Relaxed structures from a DFT study of CH3CHCHC(CH3)O adsorbed on Al/Cu-terminated θ-CuAl2(101)

They can include metastable forms and reference structures, such as a clean host or a free molecule. Learned potentials proposed many of the starting structures, and made any amorphous part.

A slab (Al48C5Cu24H8O), relaxed in rev-vdW-DF2 with the first 30 atoms held:
86
Lattice="12.0884 0 0 -3.0221 11.6434 0 0 0 22.5" pbc="T T F"
Al 3.979 2.763 6
Al 10.023 2.763 6
Al 0.957 6.644 6
Al 7.001 6.644 6
Al -2.065 10.525 6
Al 3.979 10.525 6
Cu 0 1.254 6.348
Cu 6.044 1.254 6.348
Cu 3.022 5.135 6.348
Cu 9.066 5.135 6.348
Cu 0 9.016 6.348
Cu 6.044 9.016 6.348
Al 0.957 3.626 6.696
Al 7.001 3.626 6.696
Al 3.979 7.507 6.696
Al 10.023 7.507 6.696
Al 0.957 11.388 6.696
Al 7.001 11.388 6.696
Al 2.065 1.235 7.896
Al 8.11 1.235 7.896
Al -0.957 5.116 7.896
Al 5.088 5.116 7.896
Al 2.065 8.997 7.896
Al 8.11 8.997 7.896
Cu 3.022 3.607 8.244
Cu 9.066 3.607 8.244
Cu 0 7.488 8.244
Cu 6.044 7.488 8.244
Cu 3.022 11.369 8.244
Cu 9.066 11.369 8.244
Al 5.06 2.067 8.602
Al 11.089 2.084 8.561
Al 2.04 5.963 8.586
Al 8.084 5.955 8.579
Al -0.987 9.835 8.587
Al 5.096 9.864 8.599
Al 0.963 3.57 9.731
Al 6.967 3.595 9.71
Al 3.986 7.447 9.75
Al 10.053 7.416 9.713
Al 0.956 11.321 9.751
Al 7.042 11.355 9.773
Cu 2.997 2.039 10.147
Cu -0.013 5.912 10.136
Cu 6.014 5.917 10.125
Cu 2.993 9.806 10.133
Cu 8.994 2.092 10.201
Cu 9.057 9.78 10.168
Al 0.98 0.451 10.514
Al 6.981 0.535 10.525
Al 3.951 4.397 10.494
Al 10.003 4.403 10.504
Al 0.956 8.245 10.497
Al 7.052 8.158 10.486
Al 11.144 2.052 11.446
Al 5.041 9.713 11.535
Al 5.052 2.044 11.661
Al 8.01 5.804 11.737
Al 2.002 5.886 11.667
Al -1.005 9.723 11.656
Cu 3.048 0.421 12.029
Cu 9.083 0.383 11.951
Cu 0.034 4.301 12.02
Cu 5.971 4.346 12.011
Cu 9.123 8.066 11.957
Cu 3.029 8.193 12.022
Al 1.671 2.52 12.323
Al 4.665 6.422 12.343
Al 7.699 10.118 12.269
Al 1.629 10.246 12.327
Al 7.843 2.892 12.373
Al -1.336 6.348 12.359
H 10.632 1.458 13.91
C 9.966 0.588 13.997
O 8.288 2.264 13.97
H 6.586 0.282 14.113
C 8.629 0.95 14.129
C 7.662 10.916 14.154
H 8.722 11.161 14.343
C 7.512 0.113 14.684
H 4.711 10.684 14.69
H 6.26 9.396 14.947
C 7.188 9.921 15.219
H 7.956 9.148 15.367
H 7.315 0.442 15.719
H 7.017 10.424 16.187

A slab (Al48C5Cu24H8O), relaxed in rev-vdW-DF2 with the first 30 atoms held:
86
Lattice="12.0884 0 0 -3.0221 11.6434 0 0 0 22.5" pbc="T T F"
Al 3.979 2.763 6
Al 10.023 2.763 6
Al 0.957 6.644 6
Al 7.001 6.644 6
Al -2.065 10.525 6
Al 3.979 10.525 6
Cu 0 1.254 6.348
Cu 6.044 1.254 6.348
Cu 3.022 5.135 6.348
Cu 9.066 5.135 6.348
Cu 0 9.016 6.348
Cu 6.044 9.016 6.348
Al 0.957 3.626 6.696
Al 7.001 3.626 6.696
Al 3.979 7.507 6.696
Al 10.023 7.507 6.696
Al 0.957 11.388 6.696
Al 7.001 11.388 6.696
Al 2.065 1.235 7.896
Al 8.11 1.235 7.896
Al -0.957 5.116 7.896
Al 5.088 5.116 7.896
Al 2.065 8.997 7.896
Al 8.11 8.997 7.896
Cu 3.022 3.607 8.244
Cu 9.066 3.607 8.244
Cu 0 7.488 8.244
Cu 6.044 7.488 8.244
Cu 3.022 11.369 8.244
Cu 9.066 11.369 8.244
Al 5.027 2.073 8.597
Al 11.144 2.095 8.633
Al 2.041 5.966 8.578
Al 8.098 5.977 8.578
Al -0.982 9.845 8.58
Al 5.056 9.837 8.586
Al 6.999 3.554 9.74
Al 3.985 7.454 9.723
Al 0.975 11.313 9.721
Al 6.998 11.322 9.741
Al 0.985 3.606 9.801
Al 10.041 7.45 9.753
Cu 9.04 2.035 10.14
Cu 6.05 5.923 10.115
Cu 9.042 9.8 10.133
Cu 2.964 2.084 10.243
Cu 0.018 5.926 10.197
Cu 2.996 9.785 10.152
Al 0.968 0.479 10.516
Al 7.001 0.471 10.502
Al 3.993 4.414 10.476
Al 9.911 4.434 10.455
Al 0.989 8.209 10.526
Al 6.974 8.282 10.492
Al 5.064 2.001 11.601
Al -0.996 9.713 11.62
Al 11.057 1.937 11.65
Al 8.019 5.933 11.689
Al 5.018 9.745 11.671
Al 2.077 5.824 11.76
Cu 3.104 0.343 11.955
Cu 9.049 0.409 12.023
Cu -0.279 4.262 11.971
Cu 6.074 4.311 12.019
Cu 3.05 8.142 12.036
Cu 9.043 8.221 12.026
Al 7.702 2.508 12.336
Al -1.413 6.453 12.332
Al 4.801 6.481 12.271
Al 7.701 10.312 12.324
Al 1.655 2.626 12.411
Al 1.675 10.206 12.369
O 1.911 4.469 13.102
H 0.874 0.014 14.309
C 1.85 1.974 14.329
H 2.856 1.511 14.424
C 1.865 4.463 14.509
H -0.21 1.354 14.749
H 0.935 6.374 14.782
C 0.817 0.97 14.853
H 2.704 6.402 14.912
C 1.84 3.26 15.103
C 1.808 5.804 15.148
H 0.98 0.752 15.924
H 1.779 3.227 16.197
H 1.727 5.701 16.237

A slab (Al48C5Cu24H8O), relaxed in rev-vdW-DF2 with the first 30 atoms held:
86
Lattice="12.0884 0 0 -3.0221 11.6434 0 0 0 22.5" pbc="T T F"
Al 3.979 2.763 6
Al 10.023 2.763 6
Al 0.957 6.644 6
Al 7.001 6.644 6
Al -2.065 10.525 6
Al 3.979 10.525 6
Cu 0 1.254 6.348
Cu 6.044 1.254 6.348
Cu 3.022 5.135 6.348
Cu 9.066 5.135 6.348
Cu 0 9.016 6.348
Cu 6.044 9.016 6.348
Al 0.957 3.626 6.696
Al 7.001 3.626 6.696
Al 3.979 7.507 6.696
Al 10.023 7.507 6.696
Al 0.957 11.388 6.696
Al 7.001 11.388 6.696
Al 2.065 1.235 7.896
Al 8.11 1.235 7.896
Al -0.957 5.116 7.896
Al 5.088 5.116 7.896
Al 2.065 8.997 7.896
Al 8.11 8.997 7.896
Cu 3.022 3.607 8.244
Cu 9.066 3.607 8.244
Cu 0 7.488 8.244
Cu 6.044 7.488 8.244
Cu 3.022 11.369 8.244
Cu 9.066 11.369 8.244
Al 5.068 2.076 8.58
Al 11.105 2.083 8.583
Al 2.063 5.98 8.572
Al 8.078 5.952 8.591
Al -0.972 9.834 8.606
Al 5.043 9.845 8.567
Al 7.033 3.535 9.727
Al 0.961 3.562 9.745
Al 10.02 7.44 9.749
Al 7.007 11.329 9.732
Al 0.938 11.366 9.719
Al 4.013 7.456 9.756
Cu 2.994 2.033 10.128
Cu 9.058 2.035 10.134
Cu -0.039 5.924 10.126
Cu 9.055 9.8 10.143
Cu 6.036 5.901 10.179
Cu 2.951 9.86 10.2
Al 0.936 0.507 10.495
Al 6.99 0.517 10.508
Al 4.05 4.266 10.489
Al 10.017 4.371 10.506
Al 7.042 8.211 10.51
Al 0.939 8.29 10.519
Al 2.028 5.817 11.46
Al 5.112 9.803 11.457
Al 5.001 1.918 11.725
Al 11.073 2.007 11.662
Al 8.065 5.851 11.673
Al -1.004 9.787 11.688
Cu 3.087 8.169 11.913
Cu 9.11 0.422 12.016
Cu 2.963 0.451 12.013
Cu 6.113 4.197 11.974
Cu 0.014 4.313 12.018
Cu 9.093 8.182 12.034
Al 1.643 2.526 12.341
Al 4.651 6.215 12.302
Al -1.366 6.389 12.334
Al 7.739 10.292 12.315
Al 7.73 2.46 12.363
Al 1.687 10.492 12.395
H 2.161 7.551 14.018
O 2.285 10.126 14.032
C 3.196 7.923 14.064
C 4.27 6.875 14.214
C 3.308 9.29 14.29
H 4.808 10.839 14.349
H 5.224 7.334 14.526
H 2.952 5.244 14.835
C 4.477 9.966 14.934
H 5.33 9.299 15.103
H 4.665 4.973 15.22
C 3.88 5.742 15.165
H 4.128 10.354 15.907
H 3.699 6.126 16.185

A slab (Al48C5Cu24H8O), relaxed in rev-vdW-DF2 with the first 30 atoms held:
86
Lattice="12.0884 0 0 -3.0221 11.6434 0 0 0 22.5" pbc="T T F"
Al 3.979 2.763 6
Al 10.023 2.763 6
Al 0.957 6.644 6
Al 7.001 6.644 6
Al -2.065 10.525 6
Al 3.979 10.525 6
Cu 0 1.254 6.348
Cu 6.044 1.254 6.348
Cu 3.022 5.135 6.348
Cu 9.066 5.135 6.348
Cu 0 9.016 6.348
Cu 6.044 9.016 6.348
Al 0.957 3.626 6.696
Al 7.001 3.626 6.696
Al 3.979 7.507 6.696
Al 10.023 7.507 6.696
Al 0.957 11.388 6.696
Al 7.001 11.388 6.696
Al 2.065 1.235 7.896
Al 8.11 1.235 7.896
Al -0.957 5.116 7.896
Al 5.088 5.116 7.896
Al 2.065 8.997 7.896
Al 8.11 8.997 7.896
Cu 3.022 3.607 8.244
Cu 9.066 3.607 8.244
Cu 0 7.488 8.244
Cu 6.044 7.488 8.244
Cu 3.022 11.369 8.244
Cu 9.066 11.369 8.244
Al 5.086 2.095 8.62
Al 11.086 2.075 8.597
Al 2.038 5.955 8.586
Al 8.097 5.974 8.586
Al -0.973 9.829 8.619
Al 5.055 9.834 8.587
Al 0.955 3.562 9.75
Al 3.987 7.442 9.723
Al 0.955 11.342 9.747
Al 7.01 11.314 9.718
Al 7.023 3.605 9.756
Al 10.037 7.445 9.763
Cu 2.993 2.052 10.127
Cu -0.02 5.919 10.14
Cu 6.028 5.932 10.133
Cu 9.018 2.056 10.198
Cu 2.995 9.824 10.187
Cu 9.054 9.802 10.154
Al 0.967 0.482 10.502
Al 6.976 0.522 10.482
Al 3.97 4.398 10.485
Al 10.011 4.376 10.528
Al 7.047 8.232 10.489
Al 0.942 8.281 10.54
Al 11.103 1.992 11.605
Al 5.068 9.7 11.612
Al 4.954 2.035 11.719
Al 2.007 5.874 11.651
Al 8.051 5.864 11.683
Al -0.953 9.776 11.698
Cu 3.026 0.415 11.994
Cu 9.116 0.354 11.961
Cu 0.024 4.3 12.033
Cu 6.028 4.333 12
Cu 3.037 8.165 11.97
Cu 9.113 8.18 12.04
Al 1.669 2.51 12.339
Al -1.343 6.396 12.342
Al 4.684 6.412 12.341
Al 7.586 2.486 12.36
Al 7.736 10.247 12.35
Al 1.992 10.618 12.403
O 2.853 11.035 13.896
H 8.262 0.565 14.072
C 7.864 1.591 14.208
H 9.83 2.497 14.573
C 5.616 0.477 14.672
H 3.47 0.314 14.757
C 6.502 1.508 14.778
C 8.838 2.426 15.047
H 8.467 3.454 15.191
C 4.332 0.426 15.441
H 6.182 2.358 15.389
H 4.184 1.329 16.049
H 8.975 1.978 16.046
H 1.309 11.188 16.102

A slab (Al48C5Cu24H8O), relaxed in rev-vdW-DF2 with the first 30 atoms held:
86
Lattice="12.0884 0 0 -3.0221 11.6434 0 0 0 22.5" pbc="T T F"
Al 3.979 2.763 6
Al 10.023 2.763 6
Al 0.957 6.644 6
Al 7.001 6.644 6
Al -2.065 10.525 6
Al 3.979 10.525 6
Cu 0 1.254 6.348
Cu 6.044 1.254 6.348
Cu 3.022 5.135 6.348
Cu 9.066 5.135 6.348
Cu 0 9.016 6.348
Cu 6.044 9.016 6.348
Al 0.957 3.626 6.696
Al 7.001 3.626 6.696
Al 3.979 7.507 6.696
Al 10.023 7.507 6.696
Al 0.957 11.388 6.696
Al 7.001 11.388 6.696
Al 2.065 1.235 7.896
Al 8.11 1.235 7.896
Al -0.957 5.116 7.896
Al 5.088 5.116 7.896
Al 2.065 8.997 7.896
Al 8.11 8.997 7.896
Cu 3.022 3.607 8.244
Cu 9.066 3.607 8.244
Cu 0 7.488 8.244
Cu 6.044 7.488 8.244
Cu 3.022 11.369 8.244
Cu 9.066 11.369 8.244
Al 5.053 2.074 8.593
Al 11.121 2.082 8.599
Al 2.025 5.963 8.585
Al 8.095 5.957 8.61
Al -0.977 9.845 8.581
Al 5.06 9.845 8.584
Al 0.97 3.603 9.731
Al 3.982 7.448 9.736
Al 10.021 7.489 9.729
Al 0.973 11.316 9.723
Al 6.993 3.558 9.753
Al 7.009 11.318 9.754
Cu 9.018 2.025 10.127
Cu 6.014 5.917 10.139
Cu 3.005 9.797 10.134
Cu 9.046 9.794 10.143
Cu 2.999 2.046 10.168
Cu -0.043 5.968 10.194
Al 9.903 4.428 10.449
Al 0.995 0.441 10.509
Al 6.986 0.483 10.503
Al 3.959 4.377 10.541
Al 0.956 8.251 10.534
Al 7.014 8.255 10.504
Al 11.05 1.892 11.572
Al 2.048 5.9 11.646
Al 5.047 9.756 11.644
Al 5.039 1.983 11.65
Al 8.008 5.916 11.734
Al -1.018 9.718 11.685
Cu -0.175 4.17 11.828
Cu 3.05 0.38 11.975
Cu 9.05 0.411 12.029
Cu 6.054 4.299 12.035
Cu 3.072 8.201 12.018
Cu 9.062 8.202 12.054
Al 7.693 2.506 12.335
Al 1.71 2.612 12.256
Al -1.405 6.439 12.336
Al 4.744 6.447 12.322
Al 1.685 10.286 12.32
Al 7.71 10.3 12.345
O -0.503 5.441 13.599
H 0.548 7.904 13.934
C 1.649 3.347 14.19
C 0.705 5.758 14.163
C 1.698 4.828 14.328
H 0.645 2.989 14.486
H 3.739 2.975 14.732
C 0.802 7.151 14.702
H 2.622 5.228 14.76
H 2.678 1.574 14.975
C 2.728 2.671 15.05
H 1.81 7.371 15.076
H 0.08 7.273 15.527
H 2.616 2.945 16.114
